Calculated properties

According to r2SCAN meta-GGA, Mn$_{4}$Sb$_{3}$As in P-6m2, no. 187 has a minimum Mn–As interatomic distance of 2.70 Å and a minimum Mn–Sb interatomic distance of 2.76 Å. According to r2SCAN+rVV10, KUBr6 in Cc has a minimum U–Br interatomic distance of 2.67 Å and a minimum K–Br interatomic distance of 3.26 Å. According to r2SCAN meta-GGA, K2NiF4-type distrontium stannate in I4/mmm, no. 139 has a minimum Sn–O interatomic distance of 2.03 Å and a minimum Sr–O interatomic distance of 2.40 Å. At the r2SCAN meta-GGA level, AlF$_{3}$ (aluminum trifluoride) in Pm-3m, no. 221 shows a minimum Al–F interatomic distance of 1.80 Å. At the r2SCAN+rVV10 level, RhAt$_{3}$ in C2/m, no. 12 shows a minimum Rh–At interatomic distance of 2.75 Å. At the r2SCAN meta-GGA level, geikielite (MgTiO3) in R-3 shows a minimum Ti–O interatomic distance of 1.86 Å and a minimum Mg–O interatomic distance of 2.05 Å. According to r2SCAN+rVV10, CsDyS$_{4}$ in P4/nbm, no. 125 has a nearest-neighbour spacing d(S–S) of 2.11 Å, a minimum Dy–S interatomic distance of 2.84 Å and a minimum Cs–S interatomic distance of 3.56 Å. At the r2SCAN+U level, Ba$_{3}$NiRu$_{2}$O$_{9}$ in P6$_{3}$/mmc, no. 194 shows a minimum Ru–O interatomic distance of 1.90 Å, a minimum Ni–O interatomic distance of 2.07 Å and a minimum Ba–O interatomic distance of 2.88 Å. At the r2SCAN meta-GGA level, Al$_{7}$S$_{10}$ in R32, no. 155 shows a minimum Al–S interatomic distance of 2.19 Å. At the r2SCAN meta-GGA level, Ti$_{5}$NbC$_{5}$ in C2/m, no. 12 shows a minimum Ti–C interatomic distance of 2.04 Å and a minimum Nb–C interatomic distance of 2.18 Å. According to r2SCAN+rVV10, B4 magnesium selenide has a minimum Mg–Se interatomic distance of 2.57 Å. According to r2SCAN meta-GGA, YPtP in P-6m2, no. 187 has a minimum Pt–P interatomic distance of 2.37 Å and a minimum Y–P interatomic distance of 3.07 Å. According to r2SCAN+rVV10, SnAs (tin monoarsenide) in C2/m, no. 12 has a minimum Sn–As interatomic distance of 2.64 Å. At the r2SCAN meta-GGA level, Ca$_{2}$BiO$_{2}$(AsO$_{4}$) in Cmc2$_{1}$, no. 36 shows a minimum As–O interatomic distance of 1.69 Å, a minimum Bi–O interatomic distance of 2.20 Å and a minimum Ca–O interatomic distance of 2.29 Å. At the r2SCAN+rVV10 level, wurtzite CdTe in P63mc shows a minimum Cd–Te interatomic distance of 2.82 Å. At the r2SCAN+rVV10 level, KPuSnS3 in P21/m shows a minimum Sn–S interatomic distance of 2.55 Å, a minimum Pu–S interatomic distance of 2.76 Å and a minimum K–S interatomic distance of 3.19 Å. According to r2SCAN+rVV10, C$_{14}$H$_{22}$Cd$_{2}$N$_{6}$O$_{12}$ in P-1, no. 2 has a minimum O–H interatomic distance of 0.98 Å, a minimum C–H interatomic distance of 1.08 Å, a minimum O–N interatomic distance of 1.25 Å, a minimum C–O interatomic distance of 1.26 Å, a minimum C–N interatomic distance of 1.33 Å and a minimum Cd–N interatomic distance of 2.23 Å. At the r2SCAN+rVV10 level, Au$_{2}$TeSe in Cm, no. 8 shows a minimum Au–Se interatomic distance of 2.46 Å and a minimum Au–Te interatomic distance of 2.60 Å. According to r2SCAN meta-GGA, Ru$_{2}$O$_{5}$ in C2/c, no. 15 has a minimum Ru–O interatomic distance of 1.84 Å. At the r2SCAN+rVV10 level, BaCaIr$_{2}$Si$_{2}$ in P4mm, no. 99 shows a minimum Ir–Si interatomic distance of 2.39 Å, a minimum Ca–Si interatomic distance of 3.08 Å and a minimum Ba–Si interatomic distance of 3.34 Å. At the r2SCAN+U level, BaCoF$_{4}$ in Cc, no. 9 shows a minimum Co–F interatomic distance of 1.99 Å and a minimum Ba–F interatomic distance of 2.63 Å. According to r2SCAN meta-GGA, LaAgAl in Pnma, no. 62 has a minimum Ag–Al interatomic distance of 2.69 Å and a minimum La–Ag interatomic distance of 3.18 Å. According to r2SCAN meta-GGA, Ba2Au3 in Cmcm has a nearest-neighbour spacing d(Au–Au) of 2.78 Å and a minimum Ba–Au interatomic distance of 3.30 Å. At the r2SCAN meta-GGA level, sulvanite Cu$_{3}$VS$_{4}$ in P-43m, no. 215 shows a minimum V–S interatomic distance of 2.20 Å and a minimum Cu–S interatomic distance of 2.29 Å.